First-principles data

1. ZrInSe2 (space group C2/m): r²SCAN+rVV10 mean atoms-in-molecules (AIM) charge on In 0.38 e, mean atoms-in-molecules (AIM) charge on Zr 1.89 e, mean atoms-in-molecules (AIM) charge on Se -1.14 e
2. AlYLaSi (space group Amm2): r2SCAN average interband ε₂ between 800 and 2500 nm 20
3. BeSnAsP (space group Cc): r2SCAN electron effective mass in a direction tilted 3 degrees from the a axis 0.25 m_e, conduction-band effective mass along b 0.25 m_e, electron effective mass at 3° from the normal to the ab plane 1.6 m_e
4. AgTaTi2 (space group P4/mmm): r2SCAN average volume of titanium atoms by Bader partitioning 12.3 Å^3, average volume of tantalum atoms by Bader partitioning 23.2 Å^3, average volume of silver atoms by Bader partitioning 22.0 Å^3
5. GaPt (space group P63/mmc): r2SCAN Vzz at the Ga nucleus 3.19 ×10²¹ V/m², EFG asymmetry parameter η at the Ga site 0.00, Ga quadrupolar coupling constant CQ (absolute value) 13.2 MHz, position of the highest-frequency peak in the gallium NQR spectrum 6.59 MHz
6. ZrRb2H6 (space group Ama2): HSE06 calculated minimum direct band gap 4.05 eV, calculated band gap with SOC 4.05 eV
7. Co2ThGe2 (space group I4/mmm): r2SCAN density of states at the Fermi energy 0.51 per eV per atom
8. In3PtPdSc3 (space group P-6): r2SCAN occupation n_3d per Sc atom 1.8, barycentre of the filled part of the Sc 3d band referenced to the Fermi energy -2.23 eV, occupation n_4d per Pd atom 9.3, barycentre of the filled part of the Pd 4d band referenced to the Fermi energy -3.56 eV, occupation n_5d per Pt atom 8.9, barycentre of the filled part of the Pt 5d band referenced to the Fermi energy -3.84 eV
9. MnAg3S4 (space group I-42m): r²SCAN + SOC magnetic anisotropy constant K 0.073 MJ/m³, MAE 0.078 meV per magnetic atom, spin-only saturation magnetization μ₀M_s 0.13 T
10. SrAg2GeF8 (space group P2/m): r²SCAN + SOC spin splitting of the valence band 0.00 meV, valence-band spin-splitting coefficient α 0.00 eV Å, conduction-band spin splitting 0.00 meV, linear spin-splitting coefficient of the conduction band 0.00 eV Å
11. Zn3Au2RhZr3 (space group P-62m): r2SCAN second-order elastic constant C11 234 GPa, second-order elastic constant C12 109 GPa, second-order elastic constant C13 111 GPa, second-order elastic constant C33 156 GPa, second-order elastic constant C44 59.3 GPa
12. Co2MgLa6 (space group C2/m): r2SCAN (remark: metallic, and in good metals electrons carry most of the heat) Pugh's ductility index (B/G) 2.10, speed of longitudinal sound waves 2.80 km s⁻¹, shear sound velocity 1.51 km s⁻¹, Debye sound velocity vD 1.69 km s⁻¹, Debye characteristic temperature 164 K, minimum lattice thermal conductivity 0.34 W/m-K
13. AlZn3Ca2Ge4 (space group P-4m2): r2SCAN imaginary part of the dielectric constant due to interband transitions at 3 eV 24, imaginary part of the dielectric constant due to interband transitions at 5 eV 7.0
14. La2Cu15Al2 (space group R-3m): r2SCAN absorption cross section per unit volume of a small sphere in water from 400 to 700 nm 22 μm²/μm³, absorption cross section per unit volume of a small sphere in water from 700 to 1350 nm 3.1 μm²/μm³
15. Ni3Sr (space group R-3m): r2SCAN absorption cross section per unit volume of a small sphere in water from 400 to 700 nm 18 μm²/μm³, absorption cross section per unit volume of a small sphere in water from 700 to 1350 nm 4.6 μm²/μm³
16. KAg2SbBr6 (space group R3): r²SCAN+rVV10 electron effective mass mn* (density of states) 1.3 m_e, conduction band effective density of states Nc at 300 K 3.5e+19 cm^-3, spacing of the two lowest CBs 0.34 eV, hole eff. mass 1.3 m_e, hole DOS mass mdh 5.0 m_e, valence-band effective DOS at 300 K 2.8e+20 cm^-3
17. Pd5SbAs (space group P4/mmm): r2SCAN Vzz at the Sb nucleus 2.15 ×10²¹ V/m², EFG asymmetry parameter η at the Sb site 0.00, Sb quadrupolar coupling constant CQ (absolute value) 28.2 MHz, position of the highest-frequency peak in the antimony NQR spectrum 8.45 MHz, Vzz at the As nucleus 2.21 ×10²¹ V/m², EFG asymmetry parameter η at the As site 0.00
18. ZrTeSe (space group P3m1): r²SCAN+rVV10 average volume of zirconium atoms by Bader partitioning 14.2 Å^3, average volume of tellurium atoms by Bader partitioning 38.2 Å^3, average volume of selenium atoms by Bader partitioning 32.7 Å^3
19. Ta3Mo3N4 (space group P4mm): r2SCAN average volume of tantalum atoms by Bader partitioning 11.5 Å^3, average volume of molybdenum atoms by Bader partitioning 14.1 Å^3, average volume of nitrogen atoms by Bader partitioning 9.8 Å^3
20. C11H7Br2N5O6 (space group P-1): HSE06 calculated minimum direct band gap 2.35 eV, calculated band gap with SOC 2.28 eV
21. Zr2MnTl2Se6 (space group C2/m): r²SCAN+rVV10 magnitude of the Mn spin magnetic moment with spin-orbit coupling 4.38 μB
22. NpAgNaBr6 (space group P-31c): r²SCAN+rVV10 magnetic moment 0.3 Bohr magnetons per atom
23. lanthanum nickel carbide (space group Cc): r2SCAN density of states at the Fermi energy 0.41 per eV per atom
24. Al2ZnPt3Zr3 (space group Amm2): r2SCAN Vzz at the Zn nucleus 1.96 ×10²¹ V/m², EFG asymmetry parameter η at the Zn site 0.56, Zn quadrupolar coupling constant CQ (absolute value) 5.79 MHz, position of the highest-frequency peak in the zinc NQR spectrum 1.65 MHz, Vzz at the Al nucleus 0.62 ×10²¹ V/m², EFG asymmetry parameter η at the Al site 0.52